Calculated properties

Compound, Space group, Functional, Electronic density of states N(EF) with SO coupling [per eV per atom]
RhAu3Zn6, P21/m, DFT (r2SCAN), 0.26